Simulation summary

According to PBE, Ag2O6SbTa [R-3] (remark: doubtful: the cell and its end members may not have kept one structure) has an energy of mixing ΔE_mix (reference states: AgTaO3 and AgSbO3, both in space group R-3c) of -4.764 meV/atom.